Within HSE06, a (100)-oriented Y2Rh2Au surface in P4/mbm (t_film = 7.1 Å) is found to have a work function of 3.07 eV.
Within r²SCAN, a (11-20)-oriented La3P2S surface in P-3m1 (t_film = 4.2 Å) is found to have a work function of 2.25 eV.
Within r2SCAN+rVV10, a (001)-oriented CoSn4 surface in I41/acd (t_film = 11.5 Å) is found to have a work function of 4.51 eV.
a (001)-oriented CaLaSi2 surface in Cmcm (t_film = 13.1 Å) was studied in r²SCAN, where its work function equals 3.67 eV.